Formula & Symmetry & Theory & Harmonic average of the effective mass of holes over crystal directions [m_e] \\
\hline
C$_5$H$_3$I$_2$N & Fmm2 & r²SCAN+D3(BJ) & 1.020 \\